{"compound": "Cd1 K1 Sb1", "space_group": "P6₃/mmc, no. 194", "method": "r2SCAN", "power loss per hot electron to polar optical phonons [eV/ps]": 0.128, "m_e* (hot electrons) [m_0]": 0.08, "hot-hole cooling rate due to polar phonons [eV/ps]": 0.280, "hot-carrier effective mass (holes) [m_0]": 0.345, "inverse effective permittivity 1/ε(∞) − 1/ε(0) for cooling by polar phonon emission": 0.0316}
{"compound": "NaTaS2", "space_group": "P63/mmc", "method": "r2SCAN", "power loss per hot electron to polar optical phonons [eV/ps]": 0.396, "hot-electron polar optical phonon emission time [fs]": 52.5, "m_e* (hot electrons) [m_0]": 0.569, "hot-hole cooling rate due to polar phonons [eV/ps]": 0.422, "hot-hole polar optical phonon emission time [fs]": 49.4, "hot-carrier effective mass (holes) [m_0]": 0.641}